compound & case & theory & remark & shortest bond from adsorbate H to surface Hf [Å] & largest Δd(Ge-H) on adsorption [Å] \\
\hline
GeH$_4$ adsorbed on amorphous HfO$_2$ (F: 6.7 nm⁻²) & coverage 0.84 per nm², intact & r2SCAN+rVV10 & one small patch, and a learned potential made the glass; the surface is metastable, as it has a lower form & 2.50 & 0.020 \\